First-principles data

The band of the symmetric C-H stretch of CH3 bonded to Si (3 modes per cell) at the reacting site after the step SiMe3(NMe2) → SiMe3* + NMe2* on clean α-quartz SiO2(0001), its surface capped by siloxane (Si-O-Si) bridges (cell covering 1.4 square nanometres) was studied in r2SCAN+rVV10 (remark: such values missed their lab check in r2SCAN+rVV10; the product may have lower forms), where its lowest harmonic normal-mode frequency within the band equals 3014 1/cm and its upper end of the band's harmonic frequency range equals 3027 1/cm.